Task: estimate the ωB97M-V//ωB97X-D3(BJ) result for gaseous TaMe (name: methyltantalum).
Answer: spin multiplicity of the lowest electronic state 3

Task: estimate the ωB97M-V//ωB97X-D3(BJ) result for gaseous Mo(OSiCl(OSiH3)2)Cl4.
Answer: spin multiplicity M of the ground electronic state 2

Q: What does ωB97M-V//ωB97X-D3(BJ) give for gaseous SiCl2(NMe2)⁺ (cation of: dichloro(dimethylamido)silicon)?
A: The spin multiplicity of the lowest electronic state is 1.

Q: What does ωB97M-V//ωB97X-D3(BJ) give for gaseous Mo(EtCp)2 (name: bis(ethylcyclopentadienyl)molybdenum)?
A: The spin multiplicity of the lowest electronic state is 3.

Q: What does ωB97M-V//ωB97X-D3(BJ) give for gaseous CoOF2⁻ (anion of: difluorooxocobalt)?
A: The spin multiplicity of the lowest electronic state is 5.

Task: estimate the ωB97M-V//ωB97X-D3(BJ) result for gaseous Ti(NH2) (name: amidotitanium).
Answer: spin multiplicity of the lowest electronic state 4

Task: estimate the ωB97M-V//ωB97X-D3(BJ) result for gaseous Rh(MeCp)(CO) (name: carbonyl(methylcyclopentadienyl)rhodium) (remark: a ground state's spin is unsure).
Answer: spin multiplicity of the lowest electronic state 1

Q: What does ωB97M-V//ωB97X-D3(BJ) give for gaseous CrMe (name: methylchromium)?
A: The spin multiplicity of the lowest electronic state is 6.

Task: estimate the ωB97M-V//PBE0-D3(BJ) result for gaseous RuHBr2.
Answer: ground-state spin multiplicity, M = 2S + 1 4

Q: What does ωB97M-V//ωB97X-D3(BJ) give for gaseous Fe(PF3)2⁺ (cation of: bis(trifluorophosphine)iron)?
A: The spin multiplicity of the lowest electronic state is 4.

Q: What does ωB97M-V//ωB97X-D3(BJ) give for gaseous NiCl2(NHMe2)⁻ (anion of: dichloro(dimethylamine)nickel)?
A: The spin multiplicity of the lowest electronic state is 2.

Q: What does ωB97M-V//ωB97X-D3(BJ) give for gaseous RhCl(CO)3 (name: tricarbonylchlororhodium)?
A: The spin multiplicity of the lowest electronic state is 1.

Task: estimate the ωB97M-V//ωB97X-D3(BJ) result for gaseous FeOCl⁺ (cation of: chlorooxoiron).
Answer: spin multiplicity of the lowest electronic state 5

Q: What does ωB97M-V//ωB97X-D3(BJ) give for gaseous MnBr(CO)2⁻ (anion of: bromodicarbonylmanganese) (remark: a ground state's spin is unsure; spin-contaminated)?
A: The spin multiplicity of the lowest electronic state is 4.

Q: What does ωB97M-V//PBE0-D3(BJ) give for gaseous WO2F?
A: The spin multiplicity (2S + 1) of the lowest-energy spin state is 2.

Task: estimate the ωB97M-V//ωB97X-D3(BJ) result for gaseous TiCl3⁺ (cation of: titanium trichloride).
Answer: spin multiplicity of the lowest electronic state 1